DFT results

first-order saddle point on the gas-phase protolysis pathway from Ta(CH3O)4(OH) + H2O to Ta(CH3O)3(OH)2 + CH3OH, on the singlet potential energy surface by ωB97X-D3(BJ) => r(H–O) for the bond being formed 1.22 Å, Mayer's bond order for the nascent hydrogen-oxygen bond 0.45
gas-phase reaction Ru(dmbd)(CO)2 + Si(OH)(NH2)3 → RuH(OSi(NH2)3)(dmbd)(CO)2, second reactant: a molecular model of a silanol on nitride; surface modeled: silicon nitride; dmbd: 2,3-dimethylbutadiene by ωB97X-D3(BJ) (remark: the new group bends back onto the metal, which a surface may not allow) => product H-O distance for the bond that was broken 2.62 Å, BO_Mayer(H–O) of the broken bond in the product 0.00
transition state of the gas-phase silylation Cu(dmap)2 + SiH2Cl2 → Cu(SiHCl2)(dmap) + Hdmap, doublet path, step 1 of 2; Hdmap: 1-dimethylamino-2-propanol, dmap: 1-dimethylamino-2-propoxide by ωB97X-D3(BJ) => H–O separation for the bond created by the reaction 1.26 Å, H-O Mayer bond order (bond formed by the reaction) 0.33
the product complex of the gas-phase protolysis Hf(CH3O)4 + CH3SH → Hf(CH3O)3(CH3S) + CH3OH, singlet by ωB97X-D3(BJ) => H–O separation for the bond created by the reaction 0.97 Å, H-O Mayer bond order (bond formed by the reaction) 0.93
the reactant complex of the gas-phase reaction Ru(cymene) + C6H5OH → RuH(OC6H5)(cymene), triplet; second reactant: a molecular model of a phenolic hydroxyl; surface modeled: an oxidised carbon mask, or a resist; cymene: p-cymene by ωB97X-D3(BJ) => hydrogen–oxygen distance for the bond that the reaction cleaves 0.97 Å, Mayer bond index of the H-O bond that the reaction cleaves 0.95, Ru–H separation for the bond created by the reaction 3.33 Å, Ru-H Mayer bond order (bond formed by the reaction) 0.00, Ru–O separation for the bond created by the reaction 3.11 Å, Ru-O Mayer bond order (bond formed by the reaction) 0.00